First-principles data

amorphous In-Ga-Zn oxide (In:Ga:Zn = 1:4:1), O atom (neighbours Ga at 1.82 Å (which has 4 O), Zn at 1.90 Å (4 O), Ga at 1.92 Å (3 O); 3.29 Å from the defect) at an O vacancy holding one H (charge -1; as H on metal; the missing O was bonded to 1 In and 2 Ga; nearest metals Ga at 1.7 Å, In at 1.8 Å, Ga at 2.3 Å, Ga at 3.2 Å and Ga at 3.3 Å) by HSE06 on r²SCAN geometries (remark: such values missed their lab check; a learned potential made the glass; metals trap two of the electrons, and in HSE06 such forms are almost never as stable as charge +1) -> quadrupole coupling C_Q of ¹⁷O 4.68 MHz, field-gradient asymmetry η 0.10
amorphous InGaZnO4, O atom (bonded to 2 In and 2 Ga; 2.83 Å from the defect) at an O vacancy holding one H (charge +1; as H on metal; the missing O was bonded to 1 In, 1 Ga and 1 Zn; nearest metals Ga at 1.7 Å, Zn at 2.1 Å, In at 2.3 Å, Zn at 2.8 Å and Zn at 3.0 Å) by r²SCAN (remark: such values missed their lab check; a learned potential made the glass) -> quadrupole coupling C_Q of ¹⁷O 1.86 MHz, field-gradient asymmetry η 0.17
amorphous Ga-Zn oxide (Ga:Zn = 1:1), O atom (bonded to 1 Ga and 3 Zn; to 1 Ga and 2 Zn without the defect; 2.78 Å from the defect) at interstitial H (charge +1; as a hydroxyl; nearest metals Zn at 2.4 Å, Zn at 2.4 Å, Zn at 2.5 Å, Ga at 2.6 Å and Ga at 2.7 Å) by r²SCAN (remark: such values missed their lab check; a learned potential made the glass; includes a lasting rearrangement of the glass; the sign means little, as η is near 1) -> quadrupole coupling C_Q of ¹⁷O -3.61 MHz, field-gradient asymmetry η 0.97
amorphous In-Ga-Zn oxide (In:Ga:Zn = 2:2:1), O atom (bonded to 1 In and 2 Ga; 3.40 Å from the defect) at interstitial H (charge -1; as H on metal; nearest metals Ga at 1.7 Å, Zn at 1.8 Å, Zn at 2.7 Å, Ga at 3.0 Å and Ga at 3.1 Å) by HSE06 on r²SCAN geometries (remark: such values missed their lab check; a learned potential made the glass; usually not the lowest form at this charge) -> quadrupole coupling C_Q of ¹⁷O -5.93 MHz
amorphous In-Zn oxide (In:Zn = 1:1), O atom (bonded to 3 In; to 3 In and 1 Zn without the defect; 2.27 Å from the defect) at interstitial H (charge -1; as a hydroxyl; nearest metals In at 2.7 Å, In at 2.7 Å, In at 2.9 Å, In at 3.1 Å and Zn at 3.1 Å) by r²SCAN (remark: such values missed their lab check; a learned potential made the glass; it may ionize in a larger cell; metals trap two of the electrons, and in HSE06 such forms are almost never as stable as charge +1; includes a lasting rearrangement of the glass) -> quadrupole coupling C_Q of ¹⁷O 5.13 MHz, field-gradient asymmetry η 0.67
amorphous In-Ga-Zn-O (In:Ga:Zn = 2:1:2), O atom (bonded to 1 In and 3 Zn at 1.95 to 2.12 Å), sample 4, generated by quenching, no defect introduced by r²SCAN with semicore states (remark: such values missed their lab check; a learned potential made the glass) -> quadrupole coupling C_Q of ¹⁷O 4.55 MHz
amorphous In-Ga-Zn-O (In:Ga:Zn = 4:2:3), O atom (bonded to 1 In, 1 Ga and 1 Zn; 2.75 Å from the defect) at an O vacancy holding one H (charge -1; as H on metal; the missing O was bonded to 3 In and 1 Zn; nearest metals In at 1.9 Å, In at 2.2 Å, In at 2.2 Å, In at 2.4 Å and Zn at 2.9 Å) by r²SCAN (remark: such values missed their lab check; a learned potential made the glass; it may ionize in a larger cell; metals trap two of the electrons, and in HSE06 such forms are almost never as stable as charge +1) -> quadrupole coupling C_Q of ¹⁷O 4.81 MHz, field-gradient asymmetry η 0.44
amorphous In-Ga-Zn oxide (In:Ga:Zn = 1:1:4), O atom (bonded to 1 In and 3 Zn at 1.94 to 2.13 Å), defect-free, quenched sample 2 by r²SCAN with semicore states (remark: such values missed their lab check; a learned potential made the glass) -> quadrupole coupling C_Q of ¹⁷O -2.54 MHz
indium gallium oxide (amorphous, 1 In per 1 Ga), O atom (bonded to 2 In and 1 Ga at 1.82 to 2.11 Å), sample 4, generated by quenching, no defect introduced by LAK on r²SCAN geometries (remark: such values missed their lab check; a learned potential made the glass) -> quadrupole coupling C_Q of ¹⁷O 3.86 MHz
non-crystalline Ga2O3, O atom (bonded to 3 Ga; 3.27 Å from the defect) (the lower in coupling of 2 such) at interstitial H (charge +1; as a hydroxyl; nearest metals Ga at 2.4 Å, Ga at 2.5 Å, Ga at 2.6 Å, Ga at 2.7 Å and Ga at 3.2 Å) by LAK on r²SCAN geometries (remark: such values missed their lab check; a learned potential made the glass) -> quadrupole coupling C_Q of ¹⁷O -2.58 MHz
amorphous In-Ga-Zn-O (In:Ga:Zn = 10:1:1), O atom (bonded to 4 In; 2.90 Å from the defect) at interstitial H (charge -1; as a hydroxyl; nearest metals Zn at 2.5 Å, In at 2.6 Å, In at 2.7 Å, In at 3.4 Å and In at 3.6 Å) by LAK on r²SCAN geometries (remark: such values missed their lab check; a learned potential made the glass; it may ionize in a larger cell; metals trap two of the electrons, and in HSE06 such forms are almost never as stable as charge +1; includes a lasting rearrangement of the glass) -> quadrupole coupling C_Q of ¹⁷O 1.37 MHz
amorphous In-Ga-Zn oxide (In:Ga:Zn = 5:1:6), O atom (bonded to 3 In and 1 Zn at 2.00 to 2.26 Å), defect-free, quenched sample 4 by LAK on r²SCAN geometries (remark: such values missed their lab check; a learned potential made the glass) -> quadrupole coupling C_Q of ¹⁷O -1.46 MHz
indium gallium oxide (amorphous, 2 In per 1 Ga), O atom (neighbours Ga at 1.81 Å (which has 4 O), In at 2.13 Å (5 O), In at 2.15 Å (7 O); 2.25 Å from the defect) at an O vacancy (charge +2; the missing O was bonded to 2 In and 2 Ga; nearest metals Ga at 2.2 Å, In at 2.6 Å, In at 2.7 Å, Ga at 2.7 Å and Ga at 3.4 Å) by LAK on r²SCAN geometries (remark: such values missed their lab check; a learned potential made the glass) -> quadrupole coupling C_Q of ¹⁷O 5.16 MHz, field-gradient asymmetry η 0.36
amorphous In-Ga-Zn-O (In:Ga:Zn = 3:1:2), O atom (bonded to 1 Ga and 2 Zn; to 1 In, 1 Ga and 2 Zn without the defect; 1.51 Å from the defect) at interstitial H (charge -1; as a hydroxyl; nearest metals Zn at 2.5 Å, Ga at 2.6 Å, Zn at 2.6 Å, Zn at 2.6 Å and In at 2.7 Å) by r²SCAN (remark: such values missed their lab check; a learned potential made the glass; it may ionize in a larger cell; metals trap two of the electrons, and in HSE06 such forms are almost never as stable as charge +1; includes a lasting rearrangement of the glass; the sign means little, as η is near 1) -> quadrupole coupling C_Q of ¹⁷O 3.10 MHz, field-gradient asymmetry η 0.99
indium gallium oxide (amorphous, 1 In per 5 Ga), O atom (bonded to 3 Ga; 3.94 Å from the defect) at interstitial H (charge +1; as a hydroxyl; nearest metals Ga at 2.3 Å, Ga at 2.4 Å, Ga at 2.5 Å, In at 3.1 Å and In at 3.2 Å) by HSE06 on r²SCAN geometries (remark: such values missed their lab check; a learned potential made the glass) -> quadrupole coupling C_Q of ¹⁷O 5.12 MHz
amorphous In-Ga-Zn-O (In:Ga:Zn = 2:1:1), O atom (bonded to 3 In; to 4 In without the defect; 3.59 Å from the defect) at an O vacancy (charge +2; the missing O was bonded to 1 In and 2 Ga; nearest metals Ga at 2.3 Å, In at 2.5 Å, Ga at 2.6 Å, In at 3.1 Å and In at 3.6 Å) by LAK on r²SCAN geometries (remark: such values missed their lab check; a learned potential made the glass) -> quadrupole coupling C_Q of ¹⁷O 4.61 MHz
indium gallium oxide (amorphous, 3 In per 1 Ga), O atom (bonded to 2 In and 1 Ga; 3.54 Å from the defect) at interstitial H (charge +1; as a hydroxyl; nearest metals In at 2.6 Å, In at 2.7 Å, In at 2.8 Å, In at 2.9 Å and In at 3.0 Å) by LAK on r²SCAN geometries (remark: such values missed their lab check; a learned potential made the glass; includes a lasting rearrangement of the glass) -> quadrupole coupling C_Q of ¹⁷O 4.85 MHz
amorphous In-Ga-Zn oxide (In:Ga:Zn = 1:2:1), O atom (bonded to 2 In and 2 Ga at 1.87 to 2.48 Å), defect-free, quenched sample 1 by r²SCAN (remark: such values missed their lab check; a learned potential made the glass) -> quadrupole coupling C_Q of ¹⁷O 2.70 MHz, field-gradient asymmetry η 0.57